adsorbed Al(acac)(CH3) on molybdenum (321), acac: acetylacetonate; rev-vdW-DF2; sum of net atomic Bader charges over the adsorbate: -0.53 e; change in work function due to adsorption of one adsorbate per 1.11 nm²: -0.60 eV; highest harmonic wavenumber of the adsorbate: 3051 cm^-1
RuO(PhEt) adsorbed on Ru(0001), PhEt: ethylbenzene; RPBE//rev-vdW-DF2 (remark: the same calculation in rev-vdW-DF2 missed its lab check); formation energy relative to Ru(s), CH4(g), H2O(g) and H2(g): 9.16 eV
monoclinic InGaZnO4 [P2/m, #10], native O interstitial neighboring interstitial H (O_i–H_i), ordered cation sublattice, most stable configuration taken separately for each charge state; HSE06 (remark: not checked against measurements); lowest eigenvalue of the elastic dipole tensor in charge state +1, with the Fermi level at the VBM (positive for lattice expansion): 9.4 eV; elastic dipole P_mid (intermediate eigenvalue, positive for outward expansion of the crystal), charge +1, E_F = VBM: 14.5 eV; most positive principal value of the elastic dipole tensor for charge state +1, Fermi level pinned at the VBM (positive for an expansive defect): 22.7 eV
α-quartz SiO2 [P3221], As on Si's site, charge 0, spin 1/2, about C2 symmetry, nucleus: As with 4 O at 1.74 to 1.82 Å, part of the defect and with the most spin; r2SCAN on HSE06 geometries (remark: this charge is never the stable one); C_Q(⁷⁵As): -72.8 MHz; spin density integrated over the atom's Voronoi cell: 0.391 electrons
V_O–F complex near the a-Al2O3/a-InGaZnO4 interface, 2.4 Å into the a-InGaZnO4 from interface 1; HISS (remark: one site in one model; a nearby site is lower; a lower state of another sort isn't counted; a lower structure may be missing; not checked against measurements); E_b(F) at E_F = E_V of a-InGaZnO4 (vs. free F atom, E_b > 0 means bound): 2.64 eV; fluorine binding energy (positive when bound, relative to the free atom) for a midgap Fermi level in amorphous InGaZnO4: 4.41 eV
dimer-reconstructed Si(100)-(2×1) surface with each dimer atom capped by one F, etch step (*Si)SiF3 → *SiF + SiF2(g) (SiF2 leaving; once the site has reacted with 2 F2; Ge in place of one of the site's Si neighbours), cell area 1.18 nm²; ωB97M-V//r2SCAN+rVV10 (remark: r2SCAN+rVV10 missed its lab check on desorption); reaction energy including product desorption: 2.34 eV; desorption energy of the gaseous reaction product: 0.33 eV
RhCl(PF3)2* dissociation to Rh(PF3)2* + Cl* on NH/Rh(111) with 5.7 NH species/nm², A = 1.57 nm²; harmonic transition-state theory on rev-vdW-DF2 (remark: this method missed its lab check on clean surfaces' barriers; may be too fast, as any rise to the separated fragments isn't counted); decadic logarithm of the forward rate coefficient in s⁻¹ at 200 °C: 8.4; decadic logarithm of the forward rate coefficient in s⁻¹ at 300 °C: 9.2; decadic logarithm of the forward rate coefficient in s⁻¹ at 400 °C: 9.7; base-10 logarithm of the reaction probability per incident gas molecule at 300 °C, if not blocked by the layer: 0.0
1.85 at.% B-substituted Si (Fd-3m, impurity density 9.2×10²⁰ cm⁻³), regularly spaced neutral dopants, constrained to the pristine r2SCAN cell, no SO coupling; r2SCAN (remark: not checked against measurements); ΔE_VBM (doped minus undoped, host cores aligned): 0.093 eV; VBM spectral weight: 99 %; percentage contribution of boron to the valence band maximum (VBM): 2.5 %; energy shift of the bottom of the conduction band on doping, with the cores of the host atoms lined up: 0.077 eV; CBM spectral weight: 99 %; B contribution to the conduction band minimum: 0.7 %
the gas-phase dissociative electron attachment e⁻ + RhHF2 → RhF2⁻ + H; CCSD(T)//ωB97X-D3(BJ) (remark: not checked against measurements); thermochemical reaction threshold ΔE(0 K): -0.55 eV
Pd_4 on clean α-Al2O3(0001), energetically preferred 3D or upright adsorption geometry; r2SCAN+rVV10; shortest Pd-Pd distance in the cluster: 2.53 Å; shortest distance to a surface O atom: 2.18 Å; Q_Bader of the cluster: -0.21 e; Hirshfeld-partitioned net spin moment on the supported cluster: 1.9 μ_B; cluster adhesion energy referenced to the unrelaxed gas-phase cluster in its supported shape (positive means bound): 3.38 eV
Al-doped 4H-SiC (P6₃mc, 1.56% of Si sites substituted, 7.6×10²⁰ cm⁻³), uncharged dopants in a regular array, each on a hexagonal site next to 4 carbon atoms, r2SCAN lattice as before doping, 3m symmetry at the dopant, SOC ignored; LAK on r2SCAN geometries (remark: the same calculation in HSE06 missed its lab check; another form is close in energy, and other methods may prefer it); optical effective mass along c of the undoped host in the rigid-band approximation at the same hole concentration: 1.04 m_0; m*_opt ⊥ c (rigid-band model of the undoped host at the same hole density): 1.12 m_0
bare Pt(111) surface, one impact of a neutral 6.8 eV Xe atom, angle to normal: 30°, impact parameters: 1.34 Å and 1.09 Å (two top-layer Pt atoms), slab temperature: 0 K, depth origin: topmost host atom, positive downward; r2SCAN molecular dynamics (remark: one trajectory, not a mean); instantaneous penetration depth of the projectile at 122.4 fs: -1.94 Å; instantaneous penetration depth of the projectile at 152.4 fs: -2.17 Å; instantaneous penetration depth of the projectile at 210.3 fs: -2.89 Å; instantaneous penetration depth of the projectile at 267.3 fs: -3.65 Å; instantaneous penetration depth of the projectile at 296 fs: -4.03 Å; instantaneous penetration depth of the projectile at 353.5 fs: -4.77 Å
hydroxylated m-HfO2(-111) (2.3 terminal OH and 2.3 μ-OH per nm²), band of the O-H stretch of OH bonded to two Hf (one mode per cell) at the reacting site before the step O-HfCl3* + H2O → O-HfCl2(OH)* + HCl (earlier: HfCl4 binds at O-H and loses Cl as HCl), simulation cell of 1.3 nm²; r2SCAN+rVV10 (remark: not checked against measurements); infrared intensity I_⊥ (per cell, field perpendicular to the surface plane): 1.9 km/mol
vacant oxygen site near the boundary between amorphous Al2O3 and the (-201) face of β-phase Ga2O3, 3-coordinated site (all Al) in amorphous Al2O3, 2.6 Å away from interface 2; HSE06 (remark: one site in one model; includes a wider rearrangement of the stack; not converged with the cell's size; a lower structure may be missing; this method missed its lab check); effective correlation energy U_eff at charge state +1: -0.96 eV
amorphous WO3 surface bearing 4.1 OH groups per square nanometer, a model of the native oxide on W metal, reaction O-H* + Hf(NMe2)4 → O-Hf(NMe2)3* + HNMe2 (Hf(NMe2)4 = tetrakis(dimethylamido)hafnium) at a full inhibitor layer of (dimethylamino)trimethylsilane (bound by SiMe3(NMe2) + H* → SiC3H9* + C2H7N; 2.7 per nm²), supercell area of 1.46 nm²; optB88-vdW//r2SCAN+rVV10 (remark: not checked against measurements; a surface atom is drawn up, over an unknown barrier; from a constrained structure, not a true saddle; one patch of a glass that a learned potential made; the true top may be higher); apparent barrier (transition state vs. separated reactants): 2.26 eV; ΔE‡ (from the adsorbed state): 3.18 eV; change in transition-state energy due to the inhibitor (inhibited − uninhibited, most favorable site on each): 3.72 eV
a free-standing (001) film of 6 cation layers cut from polar orthorhombic (Pca21) ZrO2, polar axis c, at -3% biaxial strain, bare, faces named by its polarization as cut; r2SCAN+rVV10 (remark: not checked against measurements; the film left that phase as it relaxed, and what it became depends on the search); effective coordination number in cation layer 1, counted from the positively polarized surface: 4.6; effective coordination number in cation layer 2, counted from the positively polarized surface: 5.8; effective coordination number in cation layer 3, counted from the positively polarized surface: 6.2; effective coordination number in cation layer 4, counted from the positively polarized surface: 6.2; effective coordination number in cation layer 5, counted from the positively polarized surface: 5.8; effective coordination number in cation layer 6, counted from the positively polarized surface: 4.6